First-principles data

ordered Ta0.75Nb0.25W (P4/mmm) was studied in r²SCAN, where its ρ(300 K) equals 7.2 μΩ-cm.
ordered Ba0.5Sr0.5Al2 (F-43m) was studied in r²SCAN, where its ρ(300 K) equals 27.6 μΩ-cm.
Within GGA-PBEsol, Zr2HfC3 (Immm) is found to have a ρ(300 K) of 15.7 μΩ-cm.
WZrNb (Imma) (on the lattice of NbVW) was studied in GGA-PBEsol, where its ρ(300 K) equals 30.1 μΩ-cm.
Within GGA-PBEsol, Ni2PtMo (Pmm2) is found to have a ρ(300 K) of 13.1 μΩ-cm.
Within GGA-PBEsol, InZrPd2 (P4/mmm) is found to have a ρ(300 K) of 67.5 μΩ-cm.
WZrSi2 (P21/m) was studied in r²SCAN, where its ρ(300 K) equals 81.2 μΩ-cm.
Within r²SCAN, AuB (I4/mmm) is found to have a ρ(300 K) of 14.9 μΩ-cm.
Within GGA-PBEsol, GaAuTiSc (P4mm) (on the lattice of ScTiIrGa) is found to have a ρ(300 K) of 36.8 μΩ-cm.
CdZrMg (P4/nmm) was studied in GGA-PBEsol, where its ρ(300 K) equals 24.5 μΩ-cm.
GaPd5Zr (P4/mmm) was studied in r²SCAN, where its ρ(300 K) equals 6.4 μΩ-cm.
VNbHf2N2 (Pm) was studied in GGA-PBEsol, where its ρ(300 K) equals 46.1 μΩ-cm.
Zn3Pt3Mg2 (Amm2) was studied in r²SCAN, where its ρ(300 K) equals 7.4 μΩ-cm.
Within GGA-PBEsol, VTaC2 (R-3m) is found to have a ρ(300 K) of 31.1 μΩ-cm.
Within GGA-PBEsol, Sc2RuIr (P4/mmm) is found to have a ρ(300 K) of 3.9 μΩ-cm.
Within r²SCAN, Ti6ZnAs2 (P-62m) is found to have a ρ(300 K) of 59.1 μΩ-cm.
Within r²SCAN, Mg2NiAu4 (I4/mmm) is found to have a ρ(300 K) of 17.0 μΩ-cm.
Within r²SCAN, Pt2CuAl3 (P-3m1) is found to have a ρ(300 K) of 12.4 μΩ-cm.
Within r²SCAN, HfIr2Zn (P4/mmm) is found to have a ρ(300 K) of 10.4 μΩ-cm.
ZnCu3 (P4/mmm) was studied in GGA-PBEsol, where its ρ(300 K) equals 2.9 μΩ-cm.
Within r²SCAN, GaIn2Te2Se (P-3m1) is found to have a ρ(300 K) of 38.7 μΩ-cm.
Fe2P-type Pd2Ge was studied in r²SCAN, where its ρ(300 K) equals 16.5 μΩ-cm.
Pd2SrSiAs (I4mm) was studied in GGA-PBEsol, where its ρ(300 K) equals 25.7 μΩ-cm.
TaNb4N5 (Amm2) (on the lattice of TaW4N5) was studied in GGA-PBEsol (remark: doubtful), where its ρ(300 K) equals 29.7 μΩ-cm.